First-principles data

Task: estimate the DFT (r2SCAN) result for the (110) surface of Ti2Pt (I4/mmm).
Answer: work function Φ 4.10 eV

Task: estimate the DFT (r2SCAN) result for the Pd7Mn3(310) surface (C2/m).
Answer: work function Φ 4.45 eV